Calculated properties

According to r2SCAN, Ga2SeO6 [P4_2/mnm] has an enthalpy of formation of -1.4 eV atom⁻¹.

At the r2SCAN+rVV10 level, TcTe7S4O27Cl [P1] shows an enthalpy of formation of -1.2 eV atom⁻¹.